We ran HSE06 on a sheet of MgI2 (two layers, turned 180°, I over I) and found that its E_vac − E_CBM is 2.5 eV. When a 2D form of WS₂ (180°-twisted bilayer, S-on-W stacking) is calculated with rev-vdW-DF2, the E_vac − E_CBM is 4.1 eV. When a sheet of InGaSeTe (two layers, parallel, Se over Te) is calculated with LDA (remark: doubtful), the E_vac − E_CBM is 4.6 eV. We ran LDA on a 2D form of CdCl₂ (bilayer, parallel stacking, Cl over Cl) and found that its E_vac − E_CBM is 4.3 eV. When a 2D form of GaSe (parallel-stacked bilayer, Se on top of Ga) is calculated with PBE+D3(BJ), the E_vac − E_CBM is 4.0 eV. We ran LDA on a 2D form of WSeTe (180°-twisted bilayer, Se-on-Te stacking) (remark: doubtful) and found that its E_vac − E_CBM is 3.4 eV. We ran PBE+D3(BJ) on a sheet of PtSe2 (two layers, parallel, Se over a deeper Se) and found that its E_vac − E_CBM is 4.6 eV. We ran PBEsol+D3 on a sheet of BiInSeTe2 (two layers, turned 180°, Te over Se) (remark: doubtful) and found that its E_vac − E_CBM is 5.2 eV. When a sheet of CdSc2Se4 is calculated with r2SCAN+rVV10, the E_vac − E_CBM is 4.1 eV. When a 2D form of GaS (180°-twisted bilayer, S-on-Ga stacking) is calculated with HSE06@PBE, the E_vac − E_CBM is 3.6 eV. When a 2D form of InS (bilayer, parallel stacking, S over S) is calculated with vdW-DF-cx, the E_vac − E_CBM is 4.5 eV. When a 2D form of MnBi₂Te₄ (parallel-stacked bilayer, Te on top of Bi) is calculated with vdW-DF-cx, the E_vac − E_CBM is 3.9 eV. We ran HSE06 on a sheet of ZrS2 (two layers, turned 180°, S over Zr) and found that its E_vac − E_CBM is 5.2 eV. We ran BLYP+D3 on a 2D form of ordered In₀.₅Ga₀.₅S (parallel-stacked bilayer, S on top of In) (remark: doubtful) and found that its E_vac − E_CBM is 4.4 eV. When a 2D form of BiSbTe₃ (bilayer, parallel stacking, Te over Te) is calculated with LDA, the E_vac − E_CBM is 4.6 eV. When a 2D form of Sb₂SeTe₂ (parallel-stacked bilayer, Te on top of Sb) is calculated with PBE+D3(BJ) (remark: doubtful), the E_vac − E_CBM is 4.9 eV.